Task: estimate the r2SCAN-D4//ωB97X-D3(BJ) result for gaseous ZrBr2 (name: zirconium dibromide) (remark: not checked against measurements; this method's vertical and adiabatic electronic energies are in an impossible order, so at least one is poor).
Answer: electron affinity at the fixed neutral geometry 1.30 eV